Calculated properties

BInP₂ (P3m1, No. 156)
functional: MACE-MPA-0 (machine-learned potential)
lowest Γ-point phonon frequency excluding acoustic modes (imaginary reported as negative): 87.06 1/cm

ScSb3Se3Te3 (Cm)
functional: PBE+D3(BJ)
density ρ: 6.008 g cm⁻³
mean nearest-neighbour distance: 2.763 Å
lattice parameter a: 14.03 Å
lattice parameter b: 3.997 Å
unit-cell edge length c: 10.16 Å
lattice angle β of the conventional cell: 91.92 degrees

As₂GaIn₂P (Cm, No. 8), +2% biaxial strain in the (001) plane
functional: HSE06+D4
remark: doubtful: the step to a band edge, which was taken from another method's bands, may not hold here
theoretical minimum direct band gap: 0.676 eV

N₄Nb₃Zr (R3̄m, No. 166)
functional: PET-MAD-S 1.6 (machine-learned potential)
volume: 11.1 Å^3/atom